{"formula": "ordered NaAgSe0.25S0.25Te0.5", "sg": "I4mm", "xc": "PBEsol+D3", "mean atomic volume [A^3/atom]": 21.9}